r2SCAN+rVV10 on rescaled r2SCAN geometries run on Ni₂Al₃ (P3̄m1, no. 164), one C atom captured by the Ni monovacancy, C in 4-fold Al coordination (remark: not checked against measurements) finished: interstitial C–vacancy binding energy without zero-point correction (positive = attractive) = 1.14 eV, Eb(C–vacancy) for interstitial C (positive = bound, incl. r²SCAN ZPE) = 1.18 eV